DFT results

Si_ad on Si-terminated RhSi(011) (MnP type) (bulk-truncated surface, most stable termination) was studied in RPBE (remark: not checked against measurements), where its effective formation energy (against the bulk, stoichiometric crystal at 300 °C) equals 0.45 eV. V_Si in cobalt silicide CoSi2 in Fm-3m was studied in DFT-r2SCAN (remark: this method missed its lab check on diffusion in compounds), where its effective formation energy (stoichiometric crystal at 300 °C) equals 2.41 eV. Si_i in hafnium silicide Hf2Si in I4/mcm was studied in RPBE (remark: not checked against measurements), where its effective formation energy (stoichiometric crystal at 300 °C) equals 4.36 eV. Al_i in Al3Sc intermetallic in Pm-3m was studied in RPBE (remark: not checked against measurements), where its effective formation energy (stoichiometric crystal at 300 °C) equals 2.83 eV.